DFT results

At the r²SCAN level, a dilute Si solute in Sr11Ga4Sn3 [Fm-3m] (remark: it replaces Sr) shows an enthalpy of solution at saturation of -0.29 eV and a ΔV of -55.8 Å³ per solute atom.
According to r²SCAN, a (100)-oriented LaCF surface [C2/m] (terminated by half a layer of La over C) has an E$_{vac}$ − E$_{F}$ of 1.88 eV.
According to HSE06 on a learned potential's paths, migration of the Cu vacancy in stannite-type HgCu$_{2}$GeS$_{4}$ (ion charge: 1, path: the easiest) has a migration barrier E$_{m}$ of 1.06 eV.
According to r2SCAN with HSE06 band edges, Mg-site Fe (Fe$_{Mg}$) in CdMgSi$_{2}$As$_{4}$ [I$\bar{4}$] (in the growth that favours it most) has a ΔE$_{f}$(q = +2) with the Fermi energy at the VBM of 1.10 eV, a ΔE$_{f}$(q = +1) with the Fermi energy at the VBM of 0.57 eV, a ΔE$_{f}$(q = 0) with the Fermi energy at the VBM of 0.84 eV, a ΔE$_{f}$(q = -1) with the Fermi energy at the VBM of 2.17 eV and a ΔE$_{f}$(q = -2) with the Fermi energy at the VBM of 4.67 eV.
According to r2SCAN with HSE06 band edges, As-site Te (Te$_{As}$) in Cd$_{2}$SiAs$_{4}$ [Pnma] (site 4c at 0.1 0.25 0.96, in the growth that favours it most) (remark: further charges may be stable) has a ΔE$_{f}$(q = +1) with the Fermi energy at the VBM of 0.72 eV and a ΔE$_{f}$(q = 0) with the Fermi energy at the VBM of 1.48 eV.
According to r2SCAN+rVV10 with HSE06 band edges, Cl on S's site in ottemannite Sn2S3 [Pnma] (site 4c at 0.28 0.25 0.71, in the growth that favours it most) (remark: further charges may be stable) has a defect formation energy at mid-gap of 0.45 eV.
According to HSE, a Ti–Y defect pair (Ti$_{Al}$–Y$_{Al}$) in AlN has a binding energy of the complex (energy cost of separating the pair) for p-type limit, E$_{F}$ = E$_{v}$ of 0.01 eV, a binding energy of the complex (energy cost of separating the pair) for E$_{F}$ = E$_{v}$ + E$_{g}$/2 of 0.12 eV, a binding energy of the complex (energy cost of separating the pair) for n-type limit, E$_{F}$ = E$_{c}$ of 0.22 eV and a binding energy of the complex (energy cost of separating the pair) for neutral pair from neutral constituents of 0.14 eV.
According to r2SCAN+rVV10 with HSE06 band edges, Hg-site Li (Li$_{Hg}$) in ordered Mg$_{0.25}$Hg$_{0.75}$S [P$\bar{4}$3m] has a (1-/1+) transition level above the valence band of 0.29 eV and a (1-/1+) transition level below the conduction band of 1.07 eV.
According to r²SCAN, a (010)-oriented MgSiAsP surface [Cc] (terminated by As over Mg, from the bulk band edges) has an electron affinity (EA) of 3.89 eV.
At the r²SCAN level, a (10$\bar{1}$1)-oriented ordered Mg$_{0.25}$Zn$_{0.75}$ surface [R$\bar{3}$m] (terminated by half a layer of Mg over Zn) shows an E$_{surf}$ of 0.91 J m⁻².
According to r2SCAN+rVV10, a random alloy of Hf0.481Ti0.519Se2 [P-3m1] has a mean nearest-neighbour Hf–Se distance of 2.65 Å and a mean nearest-neighbour Ti–Se distance of 2.57 Å.
At the r²SCAN level, the (101) surface of GdRu2Ge2 [I4/mmm] (ending in Ge over Ru) shows an on-site magnetic moment μ of the outermost Gd atoms of 7.08 Bohr magnetons.
According to r²SCAN, a (100)-oriented Sc$_{7}$GeS$_{5}$ surface [Cmcm] (terminated by Sc$_{7}$GeS$_{5}$ over Sc$_{7}$GeS$_{5}$) has an E$_{surf}$ of 1.32 J m⁻².
At the r2SCAN+rVV10 level, a (10$\bar{1}$1)-oriented CdRb$_{4}$Br$_{6}$ surface [R$\bar{3}$c] (terminated by Br over half a layer of Rb and Rb, from the bulk band edges) shows a valence band maximum below the vacuum level of 5.81 eV.
According to r2SCAN with HSE06 band edges, an O vacancy (V$_{O}$) in Zr$_{3}$Ba$_{4}$O$_{10}$ [I4/mmm] (site 4e at 0 0 0.07, in the growth that favours it most) (remark: further charges may be stable) has a ΔE$_{f}$(q = +2) with the Fermi energy at the VBM of -6.61 eV, a ΔE$_{f}$(q = +1) with the Fermi energy at the VBM of -3.08 eV and a ΔE$_{f}$(q = 0) with the Fermi energy at the VBM of 1.29 eV.
At the r2SCAN with HSE06 band edges level, a Mg vacancy (V$_{Mg}$) in MgGeN$_{2}$ [Cm] (site 2a at 0.25 0 0.75) (remark: further charges may be stable) shows a (0/2+) transition level above the valence band of 0.21 eV, a (0/2+) transition level below the conduction band of 2.54 eV, a (2-/1-) double acceptor level above the valence band of 1.82 eV and a (2-/1-) double acceptor level below the conduction band of 0.94 eV.
At the HSE level, interstitial Sn in Ca2SnO4 [Pbam] (remark: further charges may be stable) shows a zero-phonon transition energy for hole capture by the q = +3 defect of 2.63 eV, an E$_{rel}$ (h⁺ capture at q = +3) of 1.71 eV, an avg. phonon energy (h⁺ capture at q = +3) of 51 meV, a HR factor S, lower limit (h⁺ capture, charge state +3) of 33.4, a classical hole capture barrier (q = +3) of 0.12 eV and an emission peak energy for radiative hole capture in charge state +3 of 0.92 eV.
According to r2SCAN with HSE06 band edges, Cs-site Sr (Sr$_{Cs}$) in ZrCs$_{2}$F$_{6}$ [P$\bar{3}$m1] (remark: further charges may be stable) has a (0/1+) donor level above the valence band of 7.12 eV and a (0/1+) donor level below the conduction band of 2.10 eV.
According to r²SCAN, a (10$\bar{1}$2)-oriented ZnMg$_{2}$O$_{3}$ surface [P$\bar{3}$m1] (terminated by ZnMg2O3 over ZnMg2O3, from the bulk band edges) has an electron affinity (EA) of 1.41 eV.
According to HSE, S-site F (F$_{S}$) in BPS$_{4}$ [I222] has a (0/1+) donor level above the valence band of 1.07 eV, a (0/1+) donor level below the conduction band of 2.02 eV, a (1-/0) acceptor level above the valence band of 1.62 eV and a (1-/0) acceptor level below the conduction band of 1.47 eV.
According to r²SCAN, a (101)-oriented Ti$_{8}$N$_{5}$ surface [P$\bar{4}$m2] (terminated by 2 Ti over Ti$_{2}$N$_{2}$) has an E$_{vac}$ − E$_{F}$ of 2.95 eV.
At the r²SCAN level, a random alloy of Zn2V1.5P0.5O7 [C2/m] shows a mixing enthalpy of -7.8 meV per atom, an interaction parameter of mixing Ω$_{mix}$ of -0.230 eV per shared site, a mass per unit volume of 4.20 g/cm3 and a relative volume of mixing ΔV$_{mix}$/V$_{Vegard}$ of 2.2 %.
At the r2SCAN+rVV10 level, a (110)-oriented CrCs$_{2}$Cl$_{4}$ surface [I4/mmm] (terminated by half a layer of Cl over Cs$_{2}$CrCl$_{2}$) shows a direction-averaged surface stress (tensile positive) of 0.2 N/m.
At the r2SCAN with HSE06 band edges level, P-site C (C$_{P}$) in HgP$_{2}$ [P4$_{3}$2$_{1}$2] (site 8b at 0.02 0.02 0.63) (remark: further charges may be stable) shows a (1-/1+) transition level above the valence band of 0.12 eV and a (1-/1+) transition level below the conduction band of 1.69 eV.
According to r²SCAN, the (001) surface of TlTaS3 [Pnma] (ending in S over Tl, from the bulk band edges) has an electron affinity (EA) of 4.88 eV.
At the r2SCAN with HSE06 band edges level, an O vacancy (Vac$_{O}$) in V$_{2}$BaTeO$_{8}$ [P2$_{1}$/c] (site 4e at 0.37 0.54 0.95) (remark: further charges may be stable) shows a zero-phonon transition energy for hole capture by the q = +1 defect of 2.38 eV, an E$_{rel}$ (h⁺ capture at q = +1) of 0.77 eV, an avg. phonon energy (h⁺ capture at q = +1) of 72 meV, a HR factor S, lower limit (h⁺ capture, charge state +1) of 10.7, a classical hole capture barrier (q = +1) of 0.83 eV and an emission peak energy for radiative hole capture in charge state +1 of 1.60 eV.
According to r²SCAN, a randomly substituted solid solution of V$_{3}$Ge$_{0.5}$Al$_{0.5}$ [Pm$\bar{3}$n] has a mean abs. μ$_{spin}$ in V spheres of 0.81 Bohr magnetons.
At the r²SCAN level, a random alloy of ZnGe0.643Si0.357As2 [I-42d] shows a mean nearest-neighbour Ge–As distance of 2.44 Å and a mean nearest-neighbour Si–As distance of 2.37 Å.
At the PBE0 level, O-site S (S$_{O}$) in beta-Ga$_{2}$O$_{3}$ (remark: S_O(+4) may not be converged; the host may rearrange around S_O(+4)) shows a (2+/4+) transition level above the valence band of 1.57 eV.
At the r²SCAN level, ZrHf$_{4}$C$_{4}$ [I4/m] shows a formation energy from the elements of -0.98 eV/atom.
According to r2SCAN with HSE06 band edges, Hf-site Er (Er$_{Hf}$) in SnHfO$_{4}$ [Cmmm] (remark: further charges may be stable) has a ZPL (e⁻ capture at q = 0) of 3.48 eV, an E$_{rel}$ (e⁻ capture at q = 0) of 1.14 eV, a mean phonon energy E$_{ph}$ for capture of an electron by the 0 charge state of 53 meV, a lower bound to the Huang-Rhys S factor for electron capture at a centre in charge state 0 of 21.4, a classical activation energy for non-radiative electron capture by a centre of charge 0 of 1.21 eV and a peak emission energy E$_{em}$ for electron capture at charge 0 (if radiative) of 2.35 eV.
According to r²SCAN, a (010)-oriented AlMgON surface [Pca2$_{1}$] (terminated by MgO over AlN, from the bulk band edges) has an electron affinity (EA) of 0.70 eV.